DFT results

| crystal | symmetry | case | method | work function φ [eV] |
|---|---|---|---|---|
| CoNi2Cu(110) surface | Pmm2 | 6.0 Å thick film | WC | 5.08 |
| Y2Sc2Si3(11-20) surface | P-6m2 | 11.8 Å thick film | PBE | 3.30 |